Relaxed structures from a DFT study of interstitial C near the interface of amorphous HfO2 on amorphous InGaZn4O7

They can include metastable forms and reference structures, such as a clean host or a free molecule. Learned potentials proposed many of the starting structures, and made any amorphous part.

A periodic cell (CGa22Hf80In22O314Zn88, charge +2), relaxed in HSE06:
527
Lattice="11 11 0 -11 11 0 0 0 26.5684" pbc="T T T"
O 4.406 8.562 0.049
O -6.61 8.589 0.052
O -0.078 18.095 0.543
O 2.947 6.415 0.613
O -0.058 7.099 0.56
O 2.926 17.44 0.615
In 1.508 2.493 0.927
O -4.265 8.967 0.937
O -1.287 9.484 0.904
In 1.518 13.496 0.927
O -1.288 20.487 0.913
O 6.735 8.97 0.95
Zn -3.673 7.112 1.133
Zn 0.169 10.757 1.104
Zn -3.669 18.116 1.114
Zn 0.151 21.773 1.096
O -4.835 5.545 1.326
O -4.822 16.544 1.317
O 1.219 4.464 1.449
Zn 2.892 8.341 1.395
Zn -8.127 8.359 1.396
O 1.893 9.94 1.445
O -9.121 9.961 1.431
O 1.224 15.468 1.436
O -5.848 10.973 1.51
O 5.153 10.968 1.51
Zn -5.112 12.787 1.459
Zn 5.878 12.783 1.461
In -3.027 10.481 1.604
In 7.976 10.484 1.607
O -0.125 1.569 2.049
Zn 4.424 6.004 1.968
O -0.115 12.564 2.041
Zn 4.409 17.018 1.962
Zn -0.833 7.889 2.209
Zn -7.681 11.045 2.177
Zn 3.323 11.037 2.186
Zn -0.839 18.894 2.195
O -3.175 12.412 2.303
O 7.82 12.419 2.292
Zn -5.48 9.148 2.539
O -8.359 12.846 2.53
O 2.649 12.843 2.529
Zn 5.521 9.15 2.556
O -5.598 14.234 2.615
O 5.399 14.232 2.613
O -2.106 4.107 2.705
Zn -4.082 4.368 2.72
O -2.097 15.101 2.694
Zn -4.073 15.364 2.707
Ga -1.7 2.347 2.787
O -2.579 7.229 2.799
O -6.796 7.804 2.841
O 4.213 7.792 2.845
Ga -1.691 13.341 2.78
O -2.581 18.227 2.789
Zn 1.458 5.162 3.193
Zn 1.458 16.169 3.182
O 3.442 5.414 3.597
O -3.957 9.941 3.591
O 7.048 9.95 3.597
O 3.44 16.422 3.596
O 0.11 6.498 3.665
O 0.109 17.506 3.652
Zn 0.979 1.843 3.766
Zn 0.986 12.844 3.762
In -7.257 14.22 3.768
In 3.745 14.224 3.771
O -0.731 9.159 3.926
O -0.742 20.166 3.927
O -7.007 10.549 4.016
O 4.009 10.541 4.022
In -1.96 5.691 4.145
In -1.956 16.688 4.128
O 1.724 3.538 4.433
Zn 8.219 8.66 4.441
Zn -5.218 11.224 4.409
Zn 5.79 11.235 4.42
O 1.726 14.544 4.423
O -1.041 1.867 4.521
Zn -2.78 8.669 4.459
O -1.027 12.862 4.514
O -3.908 4.869 4.639
Ga 3.611 7.036 4.596
O 2.191 8.344 4.592
O -3.903 15.865 4.627
Ga 3.611 18.045 4.593
O 2.184 19.346 4.592
Zn -0.846 10.926 4.74
Zn 10.135 10.929 4.748
Ga 0.407 7.938 4.784
Ga 0.398 18.944 4.777
O -5.981 13.066 5.049
O -9.723 11.291 5.117
O 1.293 11.293 5.11
O 5.019 13.074 5.06
Ga -8.261 10.02 5.183
Ga 2.749 10.015 5.186
Zn -4.622 14.353 5.499
Zn 6.378 14.358 5.521
O -2.718 7.178 5.687
O -5.943 7.39 5.67
O 5.061 7.39 5.665
O -2.718 18.175 5.672
Zn 1.05 4.682 5.92
O -0.95 4.951 5.874
Zn 1.052 15.682 5.915
O -0.946 15.947 5.855
Zn -1.427 3.055 6.121
Zn -4.478 6.142 6.092
O -2.096 10.392 6.113
O 8.901 10.4 6.134
Zn -1.422 14.053 6.11
Zn -4.479 17.136 6.075
O 2.393 6.08 6.263
O 2.389 17.08 6.269
O -4.982 10.843 6.39
O 6.02 10.85 6.398
O 0.09 7.916 6.584
O 0.079 18.917 6.577
Ga 1.183 1.333 6.675
Zn 5.373 8.973 6.74
Ga 1.2 12.333 6.668
O -3.22 13.408 6.733
Zn -5.632 8.97 6.752
Zn -6.325 12.297 6.778
Zn 4.686 12.305 6.795
O 7.778 13.411 6.757
O 0.475 2.985 6.934
O -7.691 9.493 6.888
O 3.311 9.49 6.895
Ga -3.303 11.497 6.938
O 0.482 13.981 6.924
O -5.637 15.509 6.892
O 5.373 15.516 6.91
Ga 7.695 11.499 6.966
In -1.532 6.555 7.34
In -1.533 17.553 7.317
Zn -0.805 9.55 7.373
O -8.144 12.115 7.408
O 2.865 12.114 7.417
Zn -0.805 20.551 7.381
Zn 3.708 5.29 7.499
Zn 3.71 16.29 7.493
Zn 1.995 7.643 7.56
Zn 1.987 18.642 7.557
O 0.1 0.293 7.736
O 0.126 11.275 7.719
O -3.35 5.512 8.016
O -3.354 16.505 7.98
O 6.351 8.325 8.339
O -4.645 8.328 8.355
In -4.415 14.652 8.422
In 6.595 14.657 8.445
Ga -8.332 10.447 8.47
Ga 2.678 10.447 8.482
O -5.754 13.019 8.502
O 5.252 13.025 8.523
Zn 0.648 3.879 8.733
O -0.299 5.573 8.745
O -3.282 11.248 8.743
Zn 0.649 14.876 8.729
O -0.307 16.568 8.717
O -1.595 8.375 8.753
O 7.702 11.248 8.772
O -1.604 19.383 8.768
O 1.456 20.084 8.825
O 2.615 4.147 8.906
O 3.499 6.878 8.85
O 1.478 9.075 8.851
O 2.62 15.14 8.905
O 3.5 17.888 8.852
Zn 3.333 13.349 9.225
Zn -7.674 13.354 9.209
Zn 4.636 8.345 9.435
Ga 0.248 0.918 9.469
Zn -6.351 8.344 9.459
Ga 0.264 11.902 9.453
In -4.237 6.454 9.632
O -6.794 10.243 9.585
O 4.209 10.241 9.606
Zn -5.231 11.517 9.58
Zn 5.759 11.531 9.629
In -4.258 17.455 9.578
O -0.302 2.59 9.835
In -3.279 9.329 9.8
In 7.711 9.336 9.812
O -8.946 11.765 9.828
O 2.064 11.764 9.841
O -0.309 13.568 9.805
O -5.638 15.902 10.044
O 5.375 15.893 10.056
In -0.051 8.921 10.293
In -0.058 19.955 10.293
O -0.863 10.852 10.39
O 10.123 10.885 10.434
Zn -2.731 12.343 10.425
O -3.641 14.105 10.389
O 7.378 14.103 10.418
In 3.332 16.506 10.446
Ga -0.728 16.936 10.439
In 3.307 5.502 10.464
Ga -0.702 5.91 10.478
Zn 8.271 12.333 10.473
O 6.087 7.996 10.825
O -2.549 6.109 10.892
O -4.931 7.992 10.854
O -2.575 17.124 10.856
O -6.941 13.103 11.038
O 0.517 7.124 11.108
O -4.082 10.966 11.067
O 6.909 10.973 11.113
O 4.083 13.082 11.06
O 0.507 18.133 11.065
Zn -5.443 14.34 11.361
Zn 5.583 14.336 11.381
O -2.052 8.85 11.488
In -7.642 10.991 11.497
In 3.347 10.969 11.537
O -2.056 19.871 11.511
Zn -2.56 4.253 11.631
Zn -2.569 15.258 11.579
O -0.56 4.552 11.732
O -0.576 15.546 11.662
Zn -0.257 2.62 11.795
Zn -0.249 13.609 11.766
O -9.394 9.798 11.868
O 3.702 6.944 12.023
O 1.618 9.81 11.954
O 3.721 17.928 12.048
O 2.314 4.595 12.101
O 2.324 15.594 12.059
Zn 2.056 18.947 12.136
Zn 2.043 7.956 12.215
Zn -1.559 10.604 12.237
Zn 9.396 10.599 12.304
O -1.927 12.58 12.292
O 9.076 12.572 12.351
Zn 2.722 13.647 12.381
Zn -8.286 13.667 12.422
Ga 5.165 7.959 12.493
Zn -2.715 18.376 12.522
Zn -2.634 7.366 12.564
Ga -5.814 7.953 12.567
O 4.734 9.735 12.598
O -6.268 9.759 12.581
Zn -4.592 10.789 12.915
O 0.994 1.829 12.997
Zn 6.382 10.804 12.973
O 1.014 12.822 12.958
Zn 0.594 16.398 13.006
Zn 0.502 5.467 13.133
O -5.898 15.005 13.187
O 5.169 15.009 13.197
O -4.412 7.035 13.399
O 6.51 7.068 13.399
O -7.316 11.976 13.413
O -2.796 4.096 13.547
O 3.74 11.92 13.469
O -2.847 15.095 13.496
Zn -9.933 10.855 13.563
Zn 3.496 16.052 13.617
Zn 3.421 5.088 13.663
Zn 1.054 10.841 13.7
O -4.478 12.626 13.732
O 1.386 18.07 13.74
O 1.41 7.113 13.83
O 6.545 12.629 13.821
Zn -4.457 5.106 13.933
O -1.422 6.619 13.946
O -0.789 9.943 13.874
Ga -2.749 13.268 13.855
Ga 8.277 13.277 13.921
Zn -4.527 16.113 13.899
O -1.493 17.635 13.863
O -0.768 20.95 13.956
O -3.81 9.586 14.254
O 7.237 9.636 14.3
Zn -0.267 19.056 14.256
Zn -0.241 8.106 14.396
O 2.933 14.18 14.38
O 2.881 3.171 14.514
Zn -6.89 10.268 14.535
O -0.094 15.241 14.542
O -6.443 8.154 14.646
Zn 4.028 10.244 14.602
Hf -6.216 13.245 14.632
O -0.093 4.243 14.667
O -8.76 9.64 14.693
Hf 4.792 13.242 14.67
O 4.49 8.235 14.794
O 2.153 9.697 14.937
Hf 1.049 2.632 15.047
Hf 1.109 13.689 14.981
O -1.693 12.525 15.172
O 9.361 12.548 15.238
Hf -1.756 16.176 15.264
Hf 2.661 18.646 15.303
Hf -1.729 5.217 15.421
Hf -2.237 10.328 15.352
O 3.088 16.706 15.43
O 3.095 5.739 15.458
Hf 2.566 7.709 15.513
Hf -4.44 7.872 15.492
Hf 6.492 7.876 15.493
Hf 8.785 10.288 15.457
O -10.015 11.729 15.539
O -3.746 16.918 15.536
O -3.719 5.929 15.602
O 0.993 11.85 15.566
O -6.206 11.667 15.93
O 4.715 11.726 16.038
O -2.978 3.726 16.138
O -2.517 8.387 16.126
O -5.94 14.732 16.061
O -2.929 14.716 16.132
O 5.029 14.769 16.086
O 0.646 19.068 16.087
O -2.535 19.354 16.122
O 0.639 7.911 16.223
O -3.524 11.464 16.452
O 7.502 11.458 16.495
O -0.732 10.027 16.615
Hf -9.68 10.075 16.565
O 1.761 14.36 16.785
O 1.657 3.283 16.879
Hf 1.311 10.37 16.919
O -0.747 20.977 16.924
O -5.605 6.634 16.97
O 5.439 6.666 16.972
O -8.04 8.721 17.027
O -5.128 9.144 16.981
O 5.88 9.16 17.003
O -1.166 16.987 17.022
Hf 3.344 4.526 17.086
Hf 3.34 15.606 17.143
O -1.266 6.093 17.197
Hf -2.329 13.028 17.214
Hf 8.64 13.081 17.228
Hf -4.48 4.769 17.322
O 2.886 8.858 17.261
Hf -4.437 15.813 17.279
Hf -0.87 8.096 17.527
Hf -0.928 18.928 17.462
Hf -5.18 11.097 17.601
Hf 5.806 11.105 17.626
O -8.399 11.558 17.658
O -0.965 3.588 17.762
O -0.829 14.437 17.778
Hf -6.49 7.996 18.131
O 1.862 11.857 18.105
O 2.993 6.265 18.163
Hf 4.51 8.002 18.166
O 2.985 17.308 18.281
O -0.928 1.239 18.436
O -0.89 12.092 18.354
O 7.247 14.034 18.376
O -3.581 14.149 18.413
C -9.279 11.63 18.544
O -6.068 15.392 18.454
O 4.879 15.366 18.511
Hf 0.828 13.45 18.57
O 0.255 9.593 18.699
O -9.889 10.423 18.691
O -3.319 16.977 18.653
Hf 0.645 2.792 18.751
O -3.436 5.924 18.789
O -2.304 8.714 18.925
O 7.477 11.441 18.927
O -3.451 11.481 18.873
O -2.175 19.724 18.922
O 4.746 9.945 18.978
O -6.287 9.962 18.973
Hf -1.666 15.825 19.038
O 0.482 18.792 19.026
O 2.517 3.823 19.086
Hf -1.622 5.017 19.118
O 2.414 14.836 19.123
O -5.821 12.588 19.203
O 5.092 12.561 19.219
O 0.472 7.193 19.308
Hf -1.619 10.63 19.573
Hf 9.273 10.702 19.567
O 0.259 4.632 19.766
O -5.402 7.485 19.825
O 5.648 7.455 19.803
O 0.142 16.076 19.753
Hf 1.918 5.818 19.875
Hf 1.924 16.827 19.97
Hf 4.18 14.281 20.069
Hf -6.721 14.351 20.056
Hf -3.342 7.614 20.237
Hf -3.302 18.653 20.225
Hf -3.765 13.034 20.301
Hf 7.146 13.051 20.304
O -2.238 3.563 20.39
Hf 1.098 8.855 20.379
Hf 1.18 20.024 20.415
O -2.194 14.54 20.457
O 2.82 7.66 20.592
O 2.402 10.44 20.594
Hf 4.35 11.029 20.568
Hf -6.567 11.094 20.583
O 0.523 13.137 20.613
O 0.458 2.189 20.715
O 2.74 18.691 20.737
O -8.499 10.552 20.777
O -1.908 6.359 20.869
O -2.102 12.034 20.932
O -2.009 17.347 20.896
O 8.813 12.054 20.952
O -0.177 21.432 20.99
O -0.111 10.418 21.078
O -5.01 14.506 21.11
O 5.891 14.491 21.122
O 3.539 5.063 21.154
O 3.334 12.757 21.206
O -7.577 12.854 21.203
O 3.464 16.006 21.176
O -2.631 9.496 21.309
O 8.326 9.523 21.259
O -4.772 11.57 21.432
O 6.148 11.568 21.425
Hf 4.703 7.403 21.638
Hf -6.299 7.448 21.676
Hf -1.232 2.597 21.868
O -6.21 9.499 21.868
O 4.743 9.467 21.864
Hf 1.577 11.833 21.852
Hf -9.373 12.014 21.893
Hf -1.133 13.573 21.852
O -0.006 19.065 21.995
O -4.256 7.946 22.137
O 6.732 7.966 22.121
O -0.021 8.07 22.071
O 1.255 5.927 22.232
O 1.257 16.915 22.246
O -5.318 5.906 22.643
O 5.731 5.899 22.638
Hf -4.315 10.011 22.637
Hf 6.652 10.024 22.617
Hf -0.998 17.185 22.637
Hf -0.993 6.188 22.691
O -3.155 13.542 22.721
O 7.779 13.57 22.7
Hf -1.064 9.873 22.843
Hf -1.042 20.875 22.825
O -0.167 1.105 23.035
O 1.639 3.152 22.975
O -0.777 4.18 23.015
Hf 2.795 4.669 23.034
O -9.475 9.737 23.029
O 1.662 9.714 23.031
O -0.173 12.056 23.041
O 1.559 14.138 22.972
Hf -4.544 15.087 23.031
Hf 6.394 15.093 23.033
O -0.791 15.193 22.973
Hf 2.739 15.618 23.065
O 3.567 7.265 23.332
Hf 1.566 7.696 23.424
O 3.578 18.354 23.366
Hf 1.564 18.703 23.39
O -2.859 5.48 23.504
O -2.837 16.48 23.539
O -2.703 10.818 23.627
O 8.294 10.835 23.58
O -6.482 14.526 23.626
O 4.478 14.506 23.626
O -2.026 19.058 23.63
O -2.037 8.038 23.675
O -8.627 11.999 23.839
O 2.355 11.989 23.829
Hf -3.951 7.105 24.131
Hf 7.053 7.114 24.091
O -5.275 11.691 24.268
O 5.723 11.684 24.253
O 0.007 6.747 24.543
O -4.848 8.964 24.462
O 6.145 8.969 24.451
O 0.008 17.77 24.514
Hf 0.544 2.418 24.612
Hf 0.56 13.365 24.624
Hf -3.296 12.468 24.689
Hf 7.688 12.454 24.679
Zn -1.912 4.124 24.823
O 2.415 5.642 24.784
O -0.238 9.658 24.756
Zn -1.871 15.117 24.796
O 2.42 16.659 24.78
O -0.294 20.713 24.774
Hf -6.942 12.909 24.889
Hf 4.057 12.88 24.883
O -1.491 2.148 24.995
Hf -9.18 10.408 25.012
Hf 1.857 10.385 25.014
O -1.466 13.129 25.027
O -3.861 14.522 24.995
O 7.114 14.53 24.988
O 5.603 6.106 25.238
O -5.416 6.109 25.254
O 2.146 8.368 25.267
O 2.114 19.395 25.251
Hf 3.877 7.085 25.444
Hf 3.863 18.115 25.447
O -0.027 15.12 25.625
O 2.361 2.914 25.662
O -0.059 4.128 25.654
Hf -1.134 8.104 25.689
O 2.371 13.898 25.656
Hf -1.135 19.113 25.663
O -7.341 11.019 25.752
O 3.676 10.998 25.752
O -2.842 7.092 25.916
O -2.853 18.139 25.893
O 0.795 0.875 26.076
Hf -5.454 10.184 26.07
Hf 5.559 10.157 26.076
O 0.822 11.841 26.087
O -3.71 11.366 26.34
O 7.3 11.351 26.325
Zn -5.084 15.392 26.293
Zn 5.896 15.386 26.306
Hf 1.071 5.622 26.371
O -5.935 13.621 26.43
O 5.063 13.605 26.423
Hf 1.063 16.631 26.359
